Calculated properties

YGaF<sub>6</sub> (#225), (001) biaxial strain, ε = -1% by GGA-PBEsol → static dielectric constant 6.1
Mg<sub>3</sub>Zn<sub>2</sub>S<sub>3</sub>Se<sub>2</sub> (#160) by r²SCAN → static dielectric constant 7.5